formula & space group & theory & remark & enthalpy of formation [eV/atom] \\
\hline
Cu2SiS3 & Cmc21 & SCAN & doubtful: it includes the strain energy of another functional's geometry & -0.56 \\
Ba2SrNa & P4mm & PET-MAD-S 1.6 (machine-learned potential) & - & 0.01 \\
cesium lead fluoride Cs2PbF6 & P-3m1 & HSE06 & - & -2.50 \\
intermetallic PtNi3Al4 & Im-3m & LDA & - & -0.74 \\
rhenium molybdenum selenide ReMo3Se8 & P-6m2 & rVV10 & - & -0.45 \\
Mg2AlB6 & R-3m & r²SCAN & - & -0.17 \\
magnesium zinc oxide MgZn6O7 & Imm2 & r²SCAN & - & -1.80 \\
CaMgSbI & R-3m & r²SCAN+D3(BJ) & - & -1.34 \\
ordered Cd0.75Zn0.25Te0.5S0.5 & Pmm2 & MACE-MPA-0 (machine-learned potential) & - & -0.55 \\
ordered GaP0.25As0.5Sb0.25 & I-42m & r²SCAN & - & -0.40 \\
magnesium platinum silver boride Mg2Pt4Ag2B & I4/mmm & HSE06 & doubtful: it includes the strain energy of another functional's geometry & -0.59 \\
zirconium germanide ZrGe & Pnma & HSE06 & doubtful: it includes the strain energy of another functional's geometry & -0.92 \\
Mg3Nb2 & R-3m & PBEsol & - & 0.22 \\
silver mercury indium selenide AgHg2InSe4 & I-42m & r²SCAN & - & -0.39 \\
GaB2As3 & P3m1 & HSE06 & doubtful: it includes the strain energy of another functional's geometry & -0.02 \\
intermetallic Pt5Al & Cmmm & LDA & doubtful: it includes the strain energy of another functional's geometry & -0.47 \\
ordered Mg0.2Cd0.8S & R3m & LDA & - & -0.86 \\
intermetallic TiPtCoAl & F-43m & r²SCAN & not the ground state & -0.89 \\
AlIn6P4As3 & R3m & LDA & doubtful: it includes the strain energy of another functional's geometry & -0.24 \\
Li2Ba2ZrSeS4 & C2/m & PBEsol & - & -1.77 \\
barium magnesium selenide BaMgSe2 & Pmmn & r²SCAN+SOC & - & -1.90 \\
intermetallic VRuGa & I4mm & PBEsol & - & -0.36 \\
ScTiAg & P4/nmm & r²SCAN+SOC & - & -0.08 \\
iridium boride Ir2B & P63/mmc & SevenNet-0 (machine-learned potential) & doubtful: it relaxed to a cell whose proportions differ from the given one's by over 8% & -0.19 \\